| crystal | symmetry | system | functional | remark | cell spin magnetic moment [μ_B] | largest single-site spin moment (m_max) [μ_B] |
|---|---|---|---|---|---|---|
| ordered Hf0.5Zr0.5SnSe4 | P3m1, No. 156 | Sb substitutional on Se (Sb_Se) (site 7 of 8), 1 in 32 | rVV10 | doubtful | 0.905 | 0.208 |